HfMoSi (001) surface (space group Pnma, No. 62), 16.3-Å-thick slab by PET-MAD-S 1.6 (machine-learned potential) → γ_surf 2.7 J/m^2
BeZn₂S₂Se (112̄0) surface (space group P3m1, No. 156), 3.7-Å-thick slab by WC (remark: doubtful: it includes the strain energy of another functional's geometry) → γ_surf 0.5 J/m^2
ZrRuN₂ (112̄0) surface (space group R3̄m, No. 166), 8.2-Å-thick slab by PBEsol → γ_surf 3.1 J/m^2
Zr₂NbCN₂ (010) surface (space group Imm2, No. 44), 9.0-Å-thick slab by PET-MAD-S 1.6 (machine-learned potential) → γ_surf 1.4 J/m^2
ordered In₀.₅Ga₀.₅Sb (112̄0) surface (space group P3m1, No. 156), 8.9-Å-thick slab by r²SCAN+rVV10 (remark: doubtful: it includes the strain energy of another functional's geometry) → γ_surf 0.5 J/m^2
HfO2 (space group P42/nmc), (100) surface, 5.4 Å film by PET-MAD-S 1.6 (machine-learned potential) → γ_surf 2.1 J/m^2
NbP (110) surface (space group I4₁md, No. 109), 3.5-Å-thick slab by PET-OMat-S (machine-learned potential) → γ_surf 2.0 J/m^2
LuNi₂B₂C (100) surface (space group I4/mmm, No. 139), 3.4-Å-thick slab by LDA → γ_surf 2.6 J/m^2
ordered Mo₀.₇₅W₀.₂₅Si₂ (010) surface (space group Immm, No. 71), 3.9-Å-thick slab by PET-MAD-S 1.6 (machine-learned potential) → γ_surf 2.1 J/m^2
ordered Cs₀.₆K₀.₄Cl (110) surface (space group P4/mmm, No. 123), 8.6-Å-thick slab by BLYP (remark: doubtful: it includes the strain energy of another functional's geometry) → γ_surf 0.1 J/m^2
wurtzite AlP (101̄0) surface, 10.1-Å-thick slab by CHGNet 0.3.0+D3(BJ) (machine-learned potential) → γ_surf 0.7 J/m^2
Fe₅CoNi₂ (010) surface (space group Cmm2, No. 35), 3.8-Å-thick slab by MACE-MPA-0 (machine-learned potential) → γ_surf 2.1 J/m^2
Os₄Cd₃Si₃ (100) surface (space group C2/m, No. 12), 14.0-Å-thick slab by PBEsol → γ_surf 1.4 J/m^2
Au₃CuSn₄ (100) surface (space group C2/m, No. 12), 16.1-Å-thick slab by SevenNet-0 (machine-learned potential) → γ_surf 0.5 J/m^2
rutile TiO₂ (001) surface, 14.6-Å-thick slab by LDA → γ_surf 1.6 J/m^2; vs experiment: TiO2 (rutile, P42/mnm): mean surface energy 2.2 J/m² (calorimetry)
wurtzite ZnTe (101̄0) surface, 14.8-Å-thick slab by PBE+D3(BJ) (remark: doubtful: it includes the strain energy of another functional's geometry) → γ_surf 0.4 J/m^2; vs experiment: ZnTe (F-43m): surface energy 0.56 J/m² ((110) face, fracture energy, fracture experiments)